First-principles data

optB88-vdW//rev-vdW-DF2 run on H-transfer step from adsorbed CH3NH2 to the Ru(10-15) surface, CH3NH2* → CH3NH* + H* (remark: the same calculation in rev-vdW-DF2 missed its lab check) finished: activation barrier from the adsorbed reactant = 0.89 eV, energy of the transition state relative to the gas-phase reactant = -0.67 eV